First-principles data

* Ca4ScAg5 [P4/mmm]: r2SCAN calculated energy gap 0.0 eV
* CaY2HfN4 [P2/m]: HSE06 calculated energy gap 0.5 eV
* C9H14N2O2 [P-1]: HSE06 calculated energy gap 5.9 eV
* Pa2PBr2 [C2/m]: HSE06 calculated energy gap 0.0 eV
* C5H5NICl [P-1]: HSE06 calculated energy gap 2.5 eV
* Sr2FeMoO6 [C2/m]: HSE06 calculated energy gap 0.0 eV [experimental value: Sr2FeMoO6 (double perovskite, P4/mmm): band gap 0 eV (metallic, no gap)]
* Pr2Rh3Si [R-3m]: r2SCAN (remark: 4f levels left out) calculated energy gap 0.0 eV
* Hf3TiSn2C2 [P3m1]: HSE06 calculated energy gap 0.0 eV
* MnZn2Ga [P4/mmm]: r2SCAN calculated energy gap 0.0 eV
* ScHfNi2 [Amm2]: r2SCAN calculated energy gap 0.0 eV
* C13H14Br2 [P-1]: HSE06 calculated energy gap 5.3 eV
* Na2SrAg2As2 [R-3m]: HSE06 calculated energy gap 0.1 eV
* Cs2HgAlBr5 [I4mm]: HSE06 calculated energy gap 3.9 eV
* La6CoPd3 [P21/c]: r2SCAN calculated energy gap 0.0 eV
* 12R-Ba4CeMn3O12: HSE06 calculated energy gap 3.8 eV
* Ni4Ta2O9 [P-3c1]: HSE06 calculated energy gap 4.7 eV